First-principles data

Crystal; System; Theory; Remark; E_kin,slab(t = 1 fs) [eV]; E_kin,slab(t = 6 fs) [eV]; E_kin,slab(t = 11 fs) [eV]; E_kin,slab(t = 16.6 fs) [eV]; E_kin,slab(t = 19.4 fs) [eV]; E_kin,slab(t = 32.2 fs) [eV]
F-passivated 2×1 Si(100) surface with each dimer atom capped by a single F; one impact of a neutral 35 eV Ar atom, incidence 0° from the normal, target 0.1 Å from the outermost atom, F, straight path 0.11 Å from F elevated 1.5 Å above the top and 0.60 Å from Si at the top, T_slab = 0 K, depth counted down from the host's highest atom, negative above; r2SCAN molecular dynamics; one trajectory, not a mean; 0.00; 0.00; 0.06; 3.06; 8.58; 29.94